Computed values

Calculations on Na3BP2 (space group P21/c, monoclinic) with the RPA on formation and cohesion (on r²SCAN's orbitals) yield a RPA atomization energy per atom of 3.03 eV/atom and an ACFDT-RPA formation energy of -0.48 eV/atom.
Calculations on NaSrP (space group P-62m) with the RPA on formation and cohesion (on r²SCAN's orbitals) yield a RPA atomization energy per atom of 2.94 eV/atom and an ACFDT-RPA formation energy of -0.98 eV/atom.
Calculations on cubic perovskite barium lithium fluoride with the RPA on formation and cohesion (on r²SCAN's orbitals) yield a RPA atomization energy per atom of 4.83 eV/atom and an ACFDT-RPA formation energy of -3.754 eV/atom.
Calculations on TeCl (space group C2/m, monoclinic) with the RPA on formation and cohesion (on r²SCAN's orbitals) yield a RPA atomization energy per atom of 2.08 eV/atom and an ACFDT-RPA formation energy of -0.39 eV/atom.
With the RPA on formation and cohesion (on r²SCAN's orbitals), we obtain for iron mononitride (FeN) (space group F-43m, cubic) a RPA atomization energy per atom of 4.51 eV/atom and an ACFDT-RPA formation energy of -0.013 eV/atom.
With the RPA on formation and cohesion (on r²SCAN's orbitals), we obtain for MgSiAsP (space group I212121, orthorhombic) a RPA atomization energy per atom of 3.47 eV/atom and an ACFDT-RPA formation energy of -0.47 eV/atom.
With the RPA on formation and cohesion (on r²SCAN's orbitals), we obtain for molybdenum mononitride (MoN) (space group P63/mmc, hexagonal) a RPA atomization energy per atom of 5.96 eV/atom and an ACFDT-RPA formation energy of -0.399 eV/atom. In the lab, MoN (phase not stated) shows a formation enthalpy of -17 kcal/mol.
Calculations on LiBrO4·3H2O (space group P63mc, hexagonal) with the RPA on formation and cohesion (on r²SCAN's orbitals) yield a RPA atomization energy per atom of 3.03 eV/atom and an ACFDT-RPA formation energy of -0.785 eV/atom.